Q: What does PW91 give for a (100) slab of orthorhombic platinum silicide (Pnma) (14.0 Å thin film)?
A: The average DOS within approximately ±0.2 eV of the Fermi level is 0.297 states/eV per atom.

Q: What does r²SCAN give for HfNbAlC (P-3m1)?
A: The average DOS within approximately ±0.2 eV of the Fermi level is 0.310 states/eV per atom.

Task: estimate the PBEsol result for a (100) slab of GaAl₂N₂As (I-4m2) (8.4 Å thin film).
Answer: average DOS within approximately ±0.2 eV of the Fermi level 0.092 states/eV per atom

Q: What does PBEsol give for a (100) slab of TiMo₂RuN₂ (Imm2) (6.3 Å thin film)?
A: The average DOS within approximately ±0.2 eV of the Fermi level is 0.654 states/eV per atom.